Cd1 Mg2 Te4 Zn1 (space group I-42m) by GGA-PBEsol -> calculated widest gap near the Fermi level 1.465 eV, calculated gap between filled and empty levels 1.465 eV
hexagonal mercury oxide, Cu substitutional on Hg, 1 in 12 by HSE06+D3 -> calculated widest gap near the Fermi level 2.322 eV, calculated gap between filled and empty levels 2.322 eV, net spin moment of the cell 1 μB, largest spin moment on one atom 0.729 μB; vs experimental value: undoped HgO (Pnma): band gap = 2.2 eV
Ag2 Ge1 Mg1 S4 (space group Pmn2$_{1}$) by HISS+SOC -> calculated widest gap near the Fermi level 2.727 eV, calculated gap between filled and empty levels 2.727 eV
MgO (space group Fm-3m) by WC -> calculated widest gap near the Fermi level 4.734 eV, calculated gap between filled and empty levels 4.734 eV; vs experimental value: band gap = 7.8 eV (direct)
In1 N3 Sc1 Y1 (space group P2/m), O substitutional on N (next to 3 In, 1 Sc and 2 Y), 1 in 12 by GGA-PBEsol -> calculated widest gap near the Fermi level 1.093 eV, calculated gap between filled and empty levels 0.000 eV
MgTiTa2O8 (space group C2), neutral Ta vacancy (8-fold site), 48-atom cell by HSE -> calculated widest gap near the Fermi level 2.272 eV, calculated gap between filled and empty levels 1.535 eV, net spin moment of the cell 1 μB, largest spin moment on one atom 0.784 μB
Bi1 Li2 Sb1 Te4 (space group P2/m), neutral F interstitial defect, 32-atom cell by LDA -> calculated widest gap near the Fermi level 0.824 eV, calculated gap between filled and empty levels 0.000 eV
disodium molybdate (space group Fddd) by HSE -> calculated widest gap near the Fermi level 5.833 eV, calculated gap between filled and empty levels 5.833 eV; vs experimental value: Na2MoO4 (Fd-3m): optical gap = 4.57 eV (absorption edge from [F(R)hv]^2 plot, UV-Vis diffuse reflectance)